Compound & Symmetry & Functional & Result \\
\hline
CsCr2Se4 & P2/m & r2SCAN+DMFT at 600 K with a fixed double counting & relative change in resistivity for a tenfold reduction in the assumed scattering rate 37 %; paramagnetic DMFT electronic thermal conductivity at 600 K 3.3 W/m·K \\
orthorhombic Ba$_4$Ag$_3$Mn$_2$O$_4$S$_4$ & #72 & PBEsol+DMFT at 600 K & relative change in resistivity for a tenfold reduction in the assumed scattering rate 7 %; paramagnetic DMFT electronic thermal conductivity at 600 K 0.7 W/m·K; paramagnetic-state power factor at 600 K from dynamical mean-field theory 0.0 μW/(cm K²) \\
monoclinic Mn$_5$Ga$_6$ & #12 & r2SCAN+DMFT at 600 K with a fixed double counting & relative change in resistivity for a tenfold reduction in the assumed scattering rate 2 %; paramagnetic-state power factor at 600 K from dynamical mean-field theory 0.0 μW/(cm K²); paramagnetic DMFT electronic thermal conductivity at 600 K 7.6 W/m·K \\
rhombohedral Pr$_2$Co$_{15}$Al$_2$ & #166 & r2SCAN+DMFT at 600 K with a fixed double counting & relative change in resistivity for a tenfold reduction in the assumed scattering rate 24 %; paramagnetic DMFT electronic thermal conductivity at 600 K 16.0 W/m·K \\